1. GaIn₄Ti₅ [No. 123]: PET-OMat-S (machine-learned potential) lowest optical phonon at the zone centre (negative if imaginary) 50.31 cm⁻¹
2. xenon difluoride [No. 139]: HSE06+D3 lowest optical phonon at the zone centre (negative if imaginary) 101.3 cm⁻¹